formula; symmetry; case; method; result
In7GaSe20; Cm; -; r²SCAN+rVV10; net magnetization 0.0 μB per atom
MgAl28O42; R-3; spin polarisation off; DFT-r2SCAN; computed band gap 1.8 eV
TiMoN2; P-6m2; spin polarisation off; DFT-HSE06; density ρ 7.49 g/cm^3
Hf2TiN3; I4/mmm; -; the RPA on the rivals' mixture (on r²SCAN's orbitals); RPA energy with respect to decomposition products 10 meV/atom
BaCdAsH; P4/nmm; -; HSE06+D3; formation enthalpy -0.8 eV/atom
BiCuW2O8; P-1; (001) surface; DFT-r2SCAN; surface energy γ 0.5 J/m²
Mg4CdSe5; R3m; -; r²SCAN+rVV10; formation enthalpy -1.3 eV/atom
Mg32MnRh31Si32; Cm; -; DFT-r2SCAN; atomic volume 15 Å³/atom